Calculated properties

HISS gives GaB₄As₅(100) surface (Imm2, No. 44) (5.2 Å thin film) a computed band gap of 0.60 eV.

HSE06 gives MgAs₂O₆ (P3̄1m, No. 162) an E_f of -1.70 eV atom⁻¹.

optPBE-vdW gives the (100) surface of La3AuAg3 (Imm2) (5.6 Å film) an electronic density of states near the Fermi level (within about 0.2 eV) of 0.884 states/eV per atom.

PET-OMat-S (machine-learned potential) gives Rb2PdCl3I (Amm2) a lowest zone-center optical phonon frequency (negative if imaginary) of 37.04 cm-1.